## BeIr2Ru2Si2 in No. 62
DFT (PBEsol) results
density: 12.60 g/cm^3
formation energy with respect to competing phases: 31 meV per atom
total DOS at the Fermi energy: 0.38 per eV per atom

## Te9S in P3121
r2SCAN meta-GGA results
density: 5.55 g/cm^3
formation energy with respect to competing phases: 12 meV per atom
crystal binding energy relative to isolated atoms: 2.33 eV atom⁻¹

## Ta2Bi4PbO11Te in No. 13
r2SCAN meta-GGA results
density: 9.55 g/cm^3
formation energy with respect to competing phases: 21 meV per atom
crystal binding energy relative to isolated atoms: 5.14 eV atom⁻¹

## MoZr5N in No. 227
DFT (PBEsol) results
density: 7.47 g/cm^3
formation energy with respect to competing phases: 122 meV per atom
total DOS at the Fermi energy: 1.06 per eV per atom

## HfSbTe in No. 71
r2SCAN meta-GGA results
density: 9.31 g/cm^3
formation energy with respect to competing phases: -2 meV per atom
crystal binding energy relative to isolated atoms: 4.46 eV atom⁻¹
total DOS at the Fermi energy: 0.16 per eV per atom

## Lu3Sb2Te3 in I4/mmm
r2SCAN+rVV10 results
density: 8.39 g/cm^3
formation energy with respect to competing phases: 58 meV per atom
crystal binding energy relative to isolated atoms: 4.58 eV atom⁻¹
total DOS at the Fermi energy: 0.15 per eV per atom

## Sn3In in No. 115
r2SCAN meta-GGA results
density: 5.53 g/cm^3
formation energy with respect to competing phases: 69 meV per atom
crystal binding energy relative to isolated atoms: 2.98 eV atom⁻¹
total DOS at the Fermi energy: 0.37 per eV per atom

## ordered Cd0.75Zn0.25Se in No. 215
r2SCAN meta-GGA results
density: 5.49 g/cm^3
formation energy with respect to competing phases: 9 meV per atom
crystal binding energy relative to isolated atoms: 2.63 eV atom⁻¹

## HfSnSe4 in P2/m
HSE06+D3 results
density: 6.95 g/cm^3
formation energy with respect to competing phases: 59 meV per atom

## TiAlBO5 in No. 14
r2SCAN+U results
density: 3.78 g/cm^3
formation energy with respect to competing phases: 8 meV per atom

## Al7Ti in No. 129
r2SCAN meta-GGA results
density: 3.11 g/cm^3
formation energy with respect to competing phases: 25 meV per atom
crystal binding energy relative to isolated atoms: 3.92 eV atom⁻¹
total DOS at the Fermi energy: 0.41 per eV per atom

## Os4HfMgSc4 in No. 83
r2SCAN meta-GGA results
density: 10.38 g/cm^3
formation energy with respect to competing phases: 256 meV per atom
crystal binding energy relative to isolated atoms: 5.87 eV atom⁻¹
total DOS at the Fermi energy: 0.46 per eV per atom